Calculated properties

Within DFT (r2SCAN), Ni5PdAl2 (space group P4/mmm) is found to have a magnetic moment of 0.2 Bohr magnetons per atom.
Within r2SCAN+rVV10, FLaO₁₂Rb₂Sb₄ (space group No. 148) is found to have a magnetic moment of 0.0 Bohr magnetons per atom.
TaNiGe (space group F-43m) was studied in DFT (r2SCAN), where its magnetic moment equals 0.0 Bohr magnetons per atom.
MgSnS2 (space group Cmc21) was studied in HSE06+D3, where its magnetic moment equals 0.0 Bohr magnetons per atom.
Within r2SCAN+rVV10, Li₅MgSbSe₂ (space group No. 44) is found to have a magnetic moment of 0.0 Bohr magnetons per atom.
Within r2SCAN+rVV10, CsCu₆ (space group No. 164) is found to have a magnetic moment of 0.0 Bohr magnetons per atom.
Within r2SCAN+D4, ScI2 (space group P-3m1) (remark: the magnetic order is undecided) is found to have a magnetic moment of 0.3 Bohr magnetons per atom.
MnCo2 (space group P-3m1) was studied in DFT (r2SCAN), where its magnetic moment equals 2.4 Bohr magnetons per atom.